Calculated properties

PBEsol run on tetragonal SnSr2Ge2 (space group #127), neutral germanium vacancy, 30-atom cell finished: D(E) averaged from about 0.4 eV below to about 0.4 eV above EF = 0.436 states/eV per atom